Computed values

Formula  Symmetry  Case  Functional  Remark  Result
Co2CaO6  P-31m, trigonal  +2.25% [11-20] uniaxial strain  PBEsol+DMFT  -  largest persistent d-electron local moment in the paramagnet 1.368 μB; maximum equal-time d-shell moment 1.988 μB; ratio of the quasiparticle effective mass to the band mass 2.760
Al4CdSb4Se  R3m, rhombohedral  -  SevenNet-l3i5 (machine-learned potential)  -  formation energy from the elements -0.28 eV atom⁻¹
Be3Hg4Se2Te5  R3m, rhombohedral  -  LDA  doubtful: it includes the strain energy of another functional's geometry  formation energy from the elements -0.16 eV atom⁻¹
InPdNi2  P4/mmm, tetragonal  -  OFR2  -  formation energy from the elements -0.17 eV atom⁻¹
MoCo  Pm-3m, cubic  -  HSE12s  not the ground state  volume per atom 13.6 Å³ per atom
AlIn2N2As  P3m1, trigonal  -  r2SCAN+SOC  -  formation energy from the elements -0.27 eV atom⁻¹
SiGeN2O  P1, triclinic  -0.75% (001) biaxial strain  r²SCAN  -  volume per atom 12.1 Å³ per atom
ordered Al2Sb0.5As0.5Bi  I-4, tetragonal  -  MACE-MPA-0 (machine-learned potential)  without LO-TO splitting  top zone-centre optical mode 289 cm⁻¹
SnSi7  R3  +3% biaxial strain in the (0001) plane  HSE06  -  calculated bandgap energy 0.00 eV
PtLiF6  R-3, rhombohedral  -  r²SCAN  -  volume per atom 12.3 Å³ per atom
AlIn4N2As3  R3m, rhombohedral  -  r²SCAN  -  softest optical mode frequency at q = 0 (negative if unstable) -30.98 cm⁻¹
Al4Ru5Nb  P4/mmm, tetragonal  -  LDA  -  D(E) averaged from about 0.2 eV below to about 0.2 eV above EF 0.625 states/eV per atom